Simulation summary

At the DFT-PBEsol level, Co5Ge [P-3m1] shows a ΔH<sub>f</sub> of 0.0 eV/atom. At the DFT-PBEsol level, orthorhombic Ga<sub>3</sub>Al<sub>3</sub>Rh<sub>4</sub>Ir<sub>2</sub> [Pmmm, No. 47] shows a ΔH<sub>f</sub> of -0.8 eV/atom. According to r2SCAN+D3(BJ), W2MoReSe8 [Imm2] (+1% biaxial strain in the (010) plane) has a lattice parameter a of 3.316 Å, a lattice parameter b of 25.95 Å, a lattice parameter c of 5.787 Å, a mass per unit volume of 8.548 g/cm^3, a mean nearest-neighbour (NN) spacing of 2.520 Å and a distance from selenium to the closest atom in its first coordination shell of 2.483 Å. According to GFN1-xTB (tight binding), CuAu-ordered Ga2PAs [P-4m2] (+2% biaxial strain in the (001) plane, other dimensions held) has a total energy per atom referenced to zero strain of 7.790 meV atom⁻¹ and a half-trace of the in-plane stress tensor (compression negative) of 2.574 GPa. At the r2SCAN+rVV10+SOC level, triclinic C<sub>9</sub>Fe<sub>3</sub>O<sub>9</sub>Te<sub>2</sub> [P-1, No. 2] (P = 0.5 GPa) shows a computed E<sub>g</sub> (direct) of 2.008 eV. At the LAK level, Sc4BiSe3 [Pmmm] shows a density of states N(E) averaged over approximately E<sub>F</sub> ± 0.2 eV of 0.557 states/eV per atom. According to HSE06+D3(BJ), monoclinic VZrHfS<sub>6</sub> [Cm, No. 8] (ferromagnetic (001) planes stacked antiferromagnetically) has a total magnetic moment per atom of 0.0 μB per atom. At the DFT-PBEsol level, tetragonal tungsten dioxydibromide [P4/mmm, No. 123] shows a volume of 25 Å3/atom. At the DFT-PBEsol level, trigonal Nb<sub>3</sub>ScC<sub>2</sub>P<sub>2</sub> [P3m1, No. 156] (uniaxial ε_[1-100] = +1%, ε<sub>⊥</sub> = 0) shows a density of states N(E) averaged over approximately E<sub>F</sub> ± 0.2 eV of 0.230 states/eV per atom, a total energy per atom referenced to zero strain of 1.476 meV atom⁻¹ and an applied uniaxial stress (σ > 0 for tension) of 3.452 GPa. At the hybrid DFT (HSE06) level, hexagonal AlZnLa [P6<sub>3</sub>mc, No. 186] shows a density of states N(E) averaged over approximately E<sub>F</sub> ± 0.2 eV of 0.104 states/eV per atom. At the r2SCAN+D3(BJ)-ATM level, monoclinic lutetium pyrosilicate [C2/m, No. 12] (P = 4.5 GPa) shows an effective mass of electrons of 0.49 m_0. At the HSE12s level, tetragonal In<sub>2</sub>AgMnTe<sub>4</sub> [I-42m, No. 121] shows a volume of 35 Å3/atom. At the DFT (r2SCAN) level, Pb4Hg2SeTe5 [Cm] shows a mean Pb-site bond distance (CN = 4) of 3.139 Å. According to TASK, hexagonal MoV<sub>2</sub>S<sub>4</sub>Se<sub>2</sub> [P-6m2, No. 187] has a total magnetic moment per atom of 0.2 μB per atom. According to SevenNet-l3i5 (machine-learned potential), Nb3Fe2Ni [I4/mmm] has a lowest q = 0 optical phonon frequency ν<sub>opt</sub> (minus sign if imaginary) of -81.58 cm⁻¹. At the v2-sregTM level, La3Y3PSb5 [P1] shows a density of states N(E) averaged over approximately E<sub>F</sub> ± 0.4 eV of 0.166 states/eV per atom. According to rVV10, C9H5N [P-1] (at 0.5 GPa) (remark: without LO-TO splitting) has a maximum zone-center phonon frequency (no LO-TO splitting) of 3133 cm⁻¹. According to r2SCAN+SOC, monoclinic NiRu<sub>3</sub>W<sub>2</sub> [Cm, No. 8] ((100) biaxial strain, ε<sub>∥</sub> = +2.4%, ε<sub>⊥</sub> = 0) has a density of states N(E) averaged over approximately E<sub>F</sub> ± 0.2 eV of 1.069 states/eV per atom. According to DFT-PBEsol, trigonal Y<sub>2</sub>S<sub>2</sub>Te [P-3m1, No. 164] has a computed band gap of 1.5 eV. According to r2SCAN+D3(BJ), triclinic C<sub>16</sub>H<sub>4</sub>Cl<sub>4</sub>N<sub>4</sub> [P-1, No. 2] (remark: doubtful) has an effective mass of electrons of 4.13 m_0. According to r2SCAN-L, LuScSi [I4/mmm] has a ΔH<sub>f</sub> of -0.6 eV/atom. At the TPSS level, tetragonal FeW<sub>2</sub>B<sub>2</sub> [P4/mbm, No. 127] (+1.5% uniaxial deformation along [001]) shows a volume of 10 Å3/atom. At the hybrid DFT (HSE06) level, tetragonal CdNa<sub>2</sub>GeO<sub>4</sub> [I-4, No. 82] shows a computed band gap of 3.8 eV. At the DFT (LDA) level, orthorhombic RbCs<sub>3</sub>OI<sub>2</sub> [Immm, No. 71] (biaxially strained by -1% in the (001) plane) shows a volume of 40 Å3/atom.